Calculated properties

monoclinic ordered Ge0.4375Si0.5625 [Pm] | r2SCAN+SOC (remark: The undoped crystal's own electrons and holes change the coefficient by 10 μV/K or more up to 10¹⁸ per cm³ at 600 K and up to 10¹⁹ at 900 K, and the second set's often at heavier doping and lower temperature too. Those values hang on the gap, and on giving electrons and holes the same relaxation time. r2SCAN usually makes a gap too narrow. HSE06 gives these bands a gap of 0.95 eV) | intrinsic Seebeck coefficient along the least conductive principal axis at 900 K: -48 μV/K
BaCa2PuCl8 [P2/m] | r2SCAN+rVV10 shifted to the HSE06 gap | E_onset (direct absorption, α = 10/μm): 7.56 eV
orthorhombic As2Zr [Pnma] | r2SCAN+SOC (remark: The undoped crystal's own electrons and holes change the coefficient by 10 μV/K or more up to 10²⁰ per cm³ at 300 K, up to 10²¹ at 600 K and up to 10²¹ at 900 K, and the second set's often at heavier doping and lower temperature too. Those values, of which some even have their sign reversed, hang on the overlap, and on giving electrons and holes the same relaxation time. r2SCAN can close a real gap. HSE06 gives these bands no gap) | intrinsic Seebeck coefficient along the c axis at 600 K: -14 μV/K | intrinsic Seebeck coefficient along the c axis at 900 K: -13 μV/K
MgIr2B2 [I4/mmm] | DFT (r2SCAN) | magnitude of the Ir quadrupole coupling constant: 687 MHz | highest Ir NQR frequency: 344 MHz
orthorhombic CaO5Ti2 [Pbam], calcium monovacancy | r2SCAN with HSE06 band edges (remark: further charges may be stable) | number of unpaired spins in charge state 0: 0.00
hexagonal CaMnO3 [P6_322] | r2SCAN+SOC | Mn orbital moment for magnetization along the c axis: -0.011 μB | Mn orbital moment for magnetization along the a axis: -0.012 μB
orthorhombic AsPRu [Pmn2_1], arsenic monovacancy | hybrid DFT (HSE06) | (0/1-) charge transition level above the VBM: 0.57 eV | (0/1-) charge transition level below the CBM: 0.43 eV
monoclinic F4GeMg [C2] | r2SCAN+rVV10 | 1D u_rms(Mg) at 298 K: 0.109 angstrom | 1D u_rms(Ge) at 298 K: 0.128 angstrom | 1D u_rms(F) at 298 K: 0.134 angstrom
tetragonal Br5ClIrRb2 [I4mm] | DFT (r2SCAN) | Curie transition temperature: 136 K | magnetic ordering temperature in the mean-field approximation: 178 K | θ_CW: 178 K
monoclinic Ba3Ca2N6Si2 [C2/c], holes | HSE06+SOC | peak τ-scaled power factor σS²/τ at 300 K: 7.2 ×10¹⁰ W/(m K² s) | peak τ-scaled power factor σS²/τ at 600 K: 14 ×10¹⁰ W/(m K² s) | peak τ-scaled power factor σS²/τ at 900 K: 16 ×10¹⁰ W/(m K² s)
3R-MoSe2 [R3m], Se migration by the interstitial mechanism, path: the easiest | HSE06 on a learned potential's paths | migration barrier: 0.30 eV
orthorhombic B4CrZr [Cmmm] | r2SCAN+SOC | magnetic anisotropy energy density: 0.023 MJ/m³ | MAE: 0.0079 meV per magnetic atom
tetragonal Mn3Nb2Ta [P4/mmm] | DFT (r2SCAN) | energy above the hull (EAH): 42 meV/atom
orthorhombic LuMnOP [Pmc2_1] | r2SCAN+SOC | magnetic anisotropy energy density: 0.11 MJ/m³ | MAE: 0.049 meV per magnetic atom
cubic InSb(110)/orthorhombic MoO3(100) heterointerface | r2SCAN+rVV10 with HSE06 band edges (remark: this method missed its lab check) | electron barrier from MoO3 into InSb: -0.15 eV
trigonal N3ScY2 [P-3m1], nitrogen monovacancy, Wyckoff position 2d (1/3, 2/3, 0.85) | DD-RSH-CAM | (3+/2+) charge transition level above the VBM: 0.25 eV | (3+/2+) charge transition level below the CBM: 0.74 eV